DFT-PBEsol gives ZnIn2Se4 (I-4) a direction-averaged hole mass mh (harmonic mean) of 0.218 m₀.

DFT (r2SCAN) gives Ti3HfO8 (C2/m, No. 12) (+3.6% shear strain between [001] and [010]) a direction-averaged hole mass mh (harmonic mean) of 2.392 m₀, a ΔE vs. the undeformed cell of 5.454 meV per atom and a shearing stress (τ) of 4.433 GPa.

DFT-PBEsol gives MgZnSe2 (P-4m2) a direction-averaged hole mass mh (harmonic mean) of 0.334 m₀.

DFT-PBEsol gives SnGeO4 (Cmmm) (-3% biaxial strain in the (010) plane) a direction-averaged hole mass mh (harmonic mean) of 1.382 m₀.

r2SCAN+rVV10 predicts that Ge2O3 (Cmcm) (remark: doubtful) has a direction-averaged hole mass mh (harmonic mean) of 1.633 m₀.

DFT-PBEsol gives In2ClBr (Amm2) a direction-averaged hole mass mh (harmonic mean) of 0.263 m₀.

r2SCAN+rVV10 gives Sr2HfPbO6 (P4/mmm) (remark: doubtful) a direction-averaged hole mass mh (harmonic mean) of 0.549 m₀.

vdW-DF predicts that K3Ta2NbO9 (P4/mmm) (remark: doubtful) has a direction-averaged hole mass mh (harmonic mean) of 1.523 m₀.

PBE+U predicts that cubic perovskite potassium trifluoronickelate (remark: doubtful) has a direction-averaged hole mass mh (harmonic mean) of 6.172 m₀.

DFT-PBE predicts that Mg2GeO4 (Fd-3m) has a direction-averaged hole mass mh (harmonic mean) of 0.949 m₀.

DFT (r2SCAN) predicts that Sr2TiSnO6 (Amm2) (remark: doubtful) has a direction-averaged hole mass mh (harmonic mean) of 1.125 m₀.

DFT-PBE predicts that Hf2ZrTiO8 (Pmm2) (+2% biaxial strain in the (001) plane, other dimensions held) has a direction-averaged hole mass mh (harmonic mean) of 2.886 m₀ and an average in-plane normal stress (+ tensile, − compressive) of 4.821 GPa.

DFT (r2SCAN) gives Ti2ScKO6 (Amm2, No. 38) a direction-averaged hole mass mh (harmonic mean) of 1.602 m₀.

rev-vdW-DF2 predicts that PtP2SnSe6 (C2, No. 5) (-1% uniaxial strain along [001]) has a direction-averaged hole mass mh (harmonic mean) of 1.766 m₀, a ΔE vs. the undeformed cell of 0.273 meV per atom and a uniaxial stress (tension positive) of -0.286 GPa.

WC predicts that SnSi2C3 (P3m1, No. 156) has a direction-averaged hole mass mh (harmonic mean) of 0.482 m₀.

DFT-PBE predicts that Al3LuO6 (R3, No. 146) has a direction-averaged hole mass mh (harmonic mean) of 2.407 m₀.

r2SCAN+rVV10 gives scandium orthoaluminate (ScAlO3) (R32, No. 155) (remark: doubtful) a direction-averaged hole mass mh (harmonic mean) of 1.735 m₀.

DFT-PBEsol predicts that m-zirconium(IV) oxide (+2% uniaxial strain along [001], other dimensions held) (remark: doubtful) has a direction-averaged hole mass mh (harmonic mean) of 2.696 m₀ and a ΔE vs. the undeformed cell of 3.342 meV per atom.

DFT-PBEsol gives monoclinic lithium metaborate (at 4 GPa) (remark: doubtful) a direction-averaged hole mass mh (harmonic mean) of 1.977 m₀.

DFT-PBEsol gives VTa3O10 (Pm, No. 6) (+1.6% biaxial strain in the (001) plane) a direction-averaged hole mass mh (harmonic mean) of 2.259 m₀.

DFT-PBE predicts that Zn3CdS4 (P3m1, No. 156) (+2.25% shear strain between [0001] and [11-20]) has a direction-averaged hole mass mh (harmonic mean) of 0.482 m₀, a ΔE vs. the undeformed cell of 0.778 meV per atom and a shearing stress (τ) of 0.518 GPa.

DFT (LDA) predicts that GaInSc2O6 (R3, No. 146) (+3% uniaxial strain along [1-100], other dimensions held) (remark: doubtful) has a direction-averaged hole mass mh (harmonic mean) of 1.907 m₀.

DFT-PBE gives potassium orthotungstate (K2WO4) (C2/m, No. 12) (at 6 GPa) a direction-averaged hole mass mh (harmonic mean) of 3.907 m₀.

PBE+D3 predicts that AlGaB2N4 (Cm, No. 8) has a direction-averaged hole mass mh (harmonic mean) of 0.686 m₀.

GFN1-xTB (tight binding) gives GeSi7 (R3m, No. 160) (-1.5% uniaxial strain along [0001]) (remark: doubtful: the gap is so narrow that the bands may be inverted) a direction-averaged hole mass mh (harmonic mean) of 0.300 m₀.

DFT-PBEsol gives GaAl2As2Sb (Imm2) (remark: doubtful) a direction-averaged hole mass mh (harmonic mean) of 0.165 m₀.

PBEsol+D3(BJ) predicts that sodium azide (NaN3) (C2/m, No. 12) (at 6 GPa) has a direction-averaged hole mass mh (harmonic mean) of 2.296 m₀.

DFT-PBEsol predicts that Hf2ZrGe3N8 (P1) (remark: doubtful) has a direction-averaged hole mass mh (harmonic mean) of 2.534 m₀.

DFT-PBE predicts that Ge2HfZrO6 (P4mm) has a direction-averaged hole mass mh (harmonic mean) of 0.743 m₀.

DFT-PBEsol gives RbCsTeI6 (F-43m, No. 216) (+4.5% uniaxial strain along [001]) (remark: doubtful) a direction-averaged hole mass mh (harmonic mean) of 0.695 m₀.

DFT (LDA) predicts that InLiCs2Cl6 (R-3m, No. 166) has a direction-averaged hole mass mh (harmonic mean) of 1.332 m₀.

DFT (LDA) predicts that CSi3O8 (R3m, No. 160) has a direction-averaged hole mass mh (harmonic mean) of 1.405 m₀.